First-principles data

At the MACE-MPA-0 (machine-learned potential) level, cubic Lu2O7Os2 (space group Fd-3m) shows an atomic volume of 12.0 Å3/atom.
According to DFT (PBEsol), monoclinic As3LiO8 (space group C2/m) has a calculated min. direct gap of 1.485 eV.
According to vdW-DF2, monoclinic Co2Mg3Y2 (space group C2/m) has a DOS near E_F (about ±0.2 eV) of 0.827 states/eV per atom.
According to PBEsol+SOC, tetragonal ClNdO4Sb2 (space group P4/mmm) has a magnetic moment per atom of 0.36 μ_B/atom.